According to SevenNet-0 (machine-learned potential), Mo5RuAl2 in P-4m2 (-1.6% biaxial strain in the (110) plane) has an E_strained − E_unstrained of 8.632 meV atom⁻¹ and an average of the two in-plane principal stresses (tension taken as positive) of -5.707 GPa.
At the PET-MAD-S 1.6 (machine-learned potential) level, Ba2TiMoO6 in P4/mmm (-3.6% uniaxial strain along [110], other dimensions held) shows an E_strained − E_unstrained of 17.83 meV atom⁻¹ and a uniaxial stress (+ tensile, − compressive) of -12.73 GPa.
At the MACE-MPA-0 (machine-learned potential) level, MnB2 in P6/mmm, hexagonal (+6.75% shear, axes [11-20] and [0001]) (remark: not the ground state) shows an E_strained − E_unstrained of 19.47 meV atom⁻¹ and a shearing stress of 12.86 GPa.
According to PET-OMAD-S (machine-learned potential), InP (+1.2% shear, axes [110] and [001]) has an E_strained − E_unstrained of 0.525 meV atom⁻¹ and a shearing stress of 0.533 GPa.
At the PBEsol level, a 2D sheet of Sn2Pt2S4Te3Se (+1.5% uniaxial strain along the shortest lattice vector) shows an E_strained − E_unstrained of 1.532 meV atom⁻¹ and a 2D uniaxial stress σ (positive in tension) of 0.890 N/m.
According to SevenNet-0+D3(BJ) (machine-learned potential), Mo4Se5Te3 in Pm (-1.5% biaxial strain in the (001) plane, other dimensions held) has an E_strained − E_unstrained of 5.907 meV atom⁻¹ and an average of the two in-plane principal stresses (tension taken as positive) of -2.952 GPa.
According to PBE+D3(BJ), a sheet of Sb2Te3 (-0.5% biaxial strain in its plane) has an E_strained − E_unstrained of 0.542 meV atom⁻¹ and an average in-plane stress (tensile positive) of -0.408 N/m.
According to MACE-MPA-0+D3(BJ) (machine-learned potential), BiSbTe3 in P3m1, trigonal (uniaxial strain ε = +3% along [11-20]) has an E_strained − E_unstrained of 3.257 meV atom⁻¹ and a uniaxial stress (+ tensile, − compressive) of 1.053 GPa.
At the PBE level, SnSiGe2 in Pm (+1.5% shear strain between [001] and [010]) shows an E_strained − E_unstrained of 0.635 meV atom⁻¹ and a shearing stress of 0.532 GPa.
At the PET-OMat-S (machine-learned potential) level, CoPd2Ni3 in Amm2, orthorhombic ((001) in-plane biaxial strain of -2.4%) shows an E_strained − E_unstrained of 9.817 meV atom⁻¹ and an average of the two in-plane principal stresses (tension taken as positive) of -5.620 GPa.
According to PBE+D3, GaBAs2 in R3m (+2% biaxial strain in the (10-10) plane) has an E_strained − E_unstrained of 9.102 meV atom⁻¹ and an average of the two in-plane principal stresses (tension taken as positive) of 3.808 GPa.
At the PBEsol level, YAlO3 in R32, rhombohedral (uniaxial strain ε = -2% along [0001]) shows an E_strained − E_unstrained of 2.427 meV atom⁻¹ and a uniaxial stress (+ tensile, − compressive) of -3.314 GPa.